AlMe2Cl adsorbed on diamond(111), with one H on each top C atom, coverage 1.14 per nm², intact by RPBE-D3//r2SCAN+rVV10 (remark: not checked against measurements) -> binding energy relative to ½ (Me2AlCl)2 in the gas phase (negative = more stable than the free molecule) 0.15 eV
AlMe2Cl adsorbed on GaN(0001), with OH on three in four of the top Ga atoms and H2O on the rest, coverage 0.95 per nm², intact by r2SCAN+rVV10 (remark: not checked against measurements; the slab has an unscreened polarization field; the surface is metastable, as it has a lower form) -> binding energy relative to ½ (Me2AlCl)2 in the gas phase (negative = more stable than the free molecule) -1.03 eV
clean GaAs(001) with the β2(2×4) reconstruction, reaction GaCH3(g) → GaCH3* (adsorption of a growth species), 2.55 nm² cell by RPBE//r2SCAN+rVV10 (remark: not checked against measurements; includes a rearrangement of the surface) -> energy of the adsorbed system relative to the separated surface and adsorbate -1.49 eV
clean InP(001)-(2×4) in the mixed-dimer model, reaction As4(g) → As4* (adsorption of a growth species), 2.77 nm² cell by r2SCAN+rVV10 (remark: not checked against measurements) -> energy of the adsorbed system relative to the separated surface and adsorbate -0.92 eV
atomic H on the Rh(110) surface, 1.6 H atoms/nm², most stable site by RPBE on rescaled rev-vdW-DF2 geometries (remark: the same calculation in rev-vdW-DF2 missed its lab check on pure metals) -> adsorption energy per H atom with respect to H₂ gas (negative when exothermic) -0.27 eV
AlMe2Cl adsorbed on a free monolayer of MoSe2, coverage 0.66 per nm², intact by ωB97M-V//r2SCAN+rVV10 (remark: not checked against measurements) -> binding energy relative to ½ (Me2AlCl)2 in the gas phase (negative = more stable than the free molecule) 0.03 eV
AlCl3 adsorbed on bare monoclinic HfO2(-111), coverage 0.76 per nm², intact by r2SCAN+rVV10 (remark: not checked against measurements) -> adsorption energy with respect to 1/2 Al₂Cl₆(g) -2.88 eV
one He atom on free-standing monolayer 1H-MoS2 with two S vacancies, one in each face and as close as they can be by r2SCAN+rVV10 (remark: r2SCAN+rVV10 missed its lab check on the few such cases measured) -> physical adsorption energy (negative = energetically favorable) -0.021 eV
AlMe2Cl adsorbed on β-Si3N4(0001) with 6.0 NH2 and 6.0 NH per nm², coverage 0.67 per nm², intact by r2SCAN+rVV10 (remark: not checked against measurements) -> binding energy relative to ½ (Me2AlCl)2 in the gas phase (negative = more stable than the free molecule) -1.06 eV
AlCl3 adsorbed on fluorinated hexagonal La2O3(0001), with 15.0 F per nm², coverage 0.83 per nm², intact by r2SCAN+rVV10 (remark: not checked against measurements; one of several forms of this termination; the surface is metastable, as it has a lower form; a bond of the surface opens) -> adsorption energy with respect to 1/2 Al₂Cl₆(g) -1.87 eV
bare Si(001)-2×1 surface, reaction As4(g) → As4* (adsorption of a growth species), 2.36 nm² cell by r2SCAN+rVV10 (remark: not checked against measurements) -> energy of the adsorbed system relative to the separated surface and adsorbate -1.32 eV
AlCl3 adsorbed on bare GaSb(110), coverage 0.63 per nm², intact by ωB97M-V//r2SCAN+rVV10 (remark: the same calculation in r2SCAN+rVV10 missed its lab check) -> adsorption energy with respect to 1/2 Al₂Cl₆(g) -1.19 eV
AlMe3 adsorbed on bare bixbyite Y2O3(111), coverage 0.52 per nm², intact by ωB97M-V//r2SCAN+rVV10 (remark: not checked against measurements) -> E_ad with ½ E(Al2Me6) as the gas-phase reference -2.47 eV
atomic Cl on the Pd(111) surface, 1.7 Cl atoms/nm², most stable site by RPBE on rescaled rev-vdW-DF2 geometries (remark: the same calculation in rev-vdW-DF2 missed its lab check on pure metals) -> adsorption energy (Cl taken from gaseous HCl minus ½ H2, negative if exothermic) -0.49 eV
AlMe3 adsorbed on fluorinated β-Ga2O3(010), with 2.9 terminal F and 8.7 bridging F per nm², coverage 0.73 per nm², intact by r2SCAN+rVV10 (remark: not checked against measurements; partly dissociated, with a bond stretched by over 18%; the surface is metastable, as it has a lower form; at best metastable, as a reacted form is lower in r2SCAN+rVV10) -> E_ad with ½ E(Al2Me6) as the gas-phase reference -1.57 eV
one He atom on free-standing monolayer h-BN with a four-atom hole (one N and its three neighbours) whose 6 rim atoms are replaced by O by RPBE-D3(0) on r2SCAN+rVV10 geometries (remark: r2SCAN+rVV10 missed its lab check on the few such cases measured) -> physical adsorption energy (negative = energetically favorable) -0.033 eV
Al(CH3)3 adsorbed on the bare Au(111) surface, coverage 0.86 per nm², intact by rev-vdW-DF2 (remark: the same calculation in r2SCAN+rVV10 missed its lab check; the real surface's reconstruction is left out) -> E_ad with ½ E(Al2Me6) as the gas-phase reference -0.33 eV
AlMe2Cl adsorbed on Ge(100)-(2×1), with one Cl on each dimer atom, coverage 0.78 per nm², intact by ωB97M-V//r2SCAN+rVV10 (remark: not checked against measurements; at best metastable, as a reacted form is lower in r2SCAN+rVV10) -> binding energy relative to ½ (Me2AlCl)2 in the gas phase (negative = more stable than the free molecule) -0.03 eV
AlCl₃ adsorbed on clean tetragonal W₂N(001) (β-Mo₂N type), coverage 0.68 per nm², intact by rev-vdW-DF2 (remark: the same calculation in r2SCAN+rVV10 missed its lab check; the surface is metastable, as it has a lower form; at best metastable, as a reacted form is lower in r2SCAN+rVV10) -> adsorption energy with respect to 1/2 Al₂Cl₆(g) -2.76 eV
AlMe2Cl adsorbed on Mo(110), with half a layer of O in threefold hollows (2×1), coverage 0.89 per nm², intact by vdW-DF2 (remark: not checked against measurements; at best metastable, as a reacted form is lower in r2SCAN+rVV10) -> binding energy relative to ½ (Me2AlCl)2 in the gas phase (negative = more stable than the free molecule) -1.02 eV
one Kr atom on free-standing graphene with a ten-atom hole (two fused rings) whose 8 rim atoms each carry one H by HSE06-D3(BJ) on r2SCAN+rVV10 geometries (remark: r2SCAN+rVV10 missed its lab check on the few such cases measured) -> physical adsorption energy (negative = energetically favorable) -0.157 eV
AlMe3 adsorbed on zinc-blende ZnS(110), with one H2S for each top Zn, a third of them split into SH and H, coverage 0.82 per nm², intact by r2SCAN+rVV10 (remark: not checked against measurements) -> E_ad with ½ E(Al2Me6) as the gas-phase reference -0.40 eV
Cl_ad on the (111) face of Ir, 1.7 Cl atoms/nm², most stable site by BEEF-vdW on rescaled rev-vdW-DF2 geometries (remark: the same calculation in rev-vdW-DF2 missed its lab check on pure metals) -> adsorption energy (Cl taken from gaseous HCl minus ½ H2, negative if exothermic) -0.68 eV
one molecule of H₂ on a suspended single-layer h-BN nanosheet with a V_6 pore (one hexagon removed) whose 6 edge atoms are each decorated with one H by RPBE-D3(0) on r2SCAN+rVV10 geometries (remark: r2SCAN+rVV10 missed its lab check on the few such cases measured) -> physical adsorption energy (negative = energetically favorable) -0.074 eV